[TASK] Si on Hf's site near the interface of monoclinic HfO2(001) on amorphous SiO2, 0.4 Å into the monoclinic HfO2 from interface 2, at a site bonded to 7 O (remark: one site in one model; a metastable level in HSE06; includes a wider rearrangement of the stack; the same calculation in HSE06 missed its lab check): ε(+1/0) − E_VBM (monoclinic HfO2) = 0.16 eV, ε(0/-1) − E_VBM (monoclinic HfO2) = 5.44 eV